First-principles data

zinc-blende Si0.5Ge0.5, F–B complex (F_i–B_Ge), an ordered alloy, charge -1, spin 1/2, about Cs symmetry, nucleus: B with 4 Si at 2.02 to 2.09 Å, part of the defect, 4.92 Å from the atom with the most spin by HSE06 (remark: this charge is never the stable one; probably depends on the cell's size; in a test radical the isotropic part was over 25% off the all-electron value) -> principal ¹¹B hyperfine value (smallest in size) 0.25 MHz, principal ¹¹B hyperfine value (middle in size) -0.29 MHz, principal ¹¹B hyperfine value (largest in size) -0.29 MHz, core-polarization part of the isotropic ¹¹B hyperfine coupling -0.06 MHz
h-BN, N–C complex (N_B–C_B), at the measured lattice, charge 0, spin 1/2, about C1 symmetry, nucleus: B with 3 N at 1.43 to 1.44 Å, 2.42 Å from the atom with the most spin, the higher in isotropic coupling's size of 2 such by HSE06 (remark: in a test radical the isotropic part was over 25% off the all-electron value) -> principal ¹¹B hyperfine value (smallest in size) 13.8 MHz, principal ¹¹B hyperfine value (middle in size) 15.0 MHz, principal ¹¹B hyperfine value (largest in size) 22.7 MHz, core-polarization part of the isotropic ¹¹B hyperfine coupling -1.56 MHz